Within DFT-PBEsol, Mg2SSe (space group R3m) is found to have a CBM effective mass of 0.22 mₑ.

Within DFT (LDA), a two-dimensional crystal of vanadium(IV) telluride (bilayer, one layer rotated by 180°, Te over deeper-lying Te) (remark: doubtful) is found to have an E_vac − EF of 4.9 eV.

LaBiTe2F2 (space group P3m1) (superlattice with 2/2 periodicity) was studied in DFT (r2SCAN), where its atomic volume equals 28 Å³ per atom.

Within PET-OMat-S (machine-learned potential), PrSbTe (space group P4/nmm) is found to have an atomic volume of 31 Å³ per atom.